Formula; Space group; Method; Result
Ge7Si9; P1; r2SCAN; "electron density of states mass 0.92 m_e; effective density of conduction states at 300 K 2.2e+19 per cm³; distance to the next conduction band 0.04 eV; hole mass 0.29 m_e; hole density of states mass 0.84 m_e; effective density of valence states at 300 K 1.9e+19 per cm³"
Sc2PaIO8; Cmmm; r2SCAN; "electron density of states mass 1.2 m_e; effective density of conduction states at 300 K 3.3e+19 per cm³; distance to the next conduction band 0.24 eV; hole mass 0.97 m_e; hole density of states mass 4.7 m_e; effective density of valence states at 300 K 2.6e+20 per cm³"
Zn3Mn2Ta6O20; P1; r²SCAN+U; "electron density of states mass 1.0 m_e; effective density of conduction states at 300 K 2.5e+19 per cm³; distance to the next conduction band of its spin 0.68 eV; distance to the conduction bottom of the other spin 0.00 eV; hole mass 7.9 m_e; hole density of states mass 7.1 m_e"
CaMgGe; P4/nmm; r2SCAN; "electron density of states mass 1.4 m_e; effective density of conduction states at 300 K 4.3e+19 per cm³; distance to the next conduction band 0.00 eV; hole mass 0.32 m_e; hole density of states mass 1.9 m_e; effective density of valence states at 300 K 6.8e+19 per cm³"
Co3Ti(PO4)4; Pm; r²SCAN+U; "electron density of states mass 10 m_e; effective density of conduction states at 300 K 8.5e+20 per cm³; distance to the next conduction band of its spin 0.00 eV; hole mass 18 m_e; hole density of states mass 8.5 m_e; effective density of valence states at 300 K 6.2e+20 per cm³"
Ge4Se3S; Pmn21; r2SCAN; "electron density of states mass 1.4 m_e; effective density of conduction states at 300 K 4.2e+19 per cm³; distance to the next conduction band 0.00 eV; hole mass 0.40 m_e; hole density of states mass 1.1 m_e; effective density of valence states at 300 K 2.7e+19 per cm³"
CsNiHfS3; P-1; r2SCAN; "electron density of states mass 3.6 m_e; effective density of conduction states at 300 K 1.7e+20 per cm³; distance to the next conduction band of its spin 0.03 eV; hole mass 2.1 m_e; hole density of states mass 4.6 m_e; effective density of valence states at 300 K 2.5e+20 per cm³"
K2CoO2; P21/c; r²SCAN+U; "electron density of states mass 0.74 m_e; effective density of conduction states at 300 K 1.6e+19 per cm³; distance to the next conduction band of its spin 0.40 eV; hole mass 47 m_e; hole density of states mass 22 m_e; effective density of valence states at 300 K 2.7e+21 per cm³"